Task: estimate the DFT (r2SCAN) result for Lu₃GaInN₅ in Imm2.
Answer: ρ 10.31 g cm⁻³, average distance from each atom to its closest neighbor 2.279 angstrom, lattice parameter a 3.277 angstrom, b lattice parameter 4.696 angstrom, lattice parameter c 16.32 angstrom and avg. NN distance at the Lu site (6 neighbors) 2.332 angstrom

Task: estimate the DFT (r2SCAN) result for In₄Al₂NSbAs₄ in Pm (+0.5% uniaxial strain along [100]).
Answer: softest optical mode frequency at q = 0 (negative if unstable) 36.31 cm^-1

Q: What does HSE12s give for RbCrSe₂ in R3m?
A: The maximum local spin moment is 3.280 Bohr magnetons.

Task: estimate the rVV10 result for RbH₂I in Pmmn.
Answer: formation enthalpy -0.88 eV per atom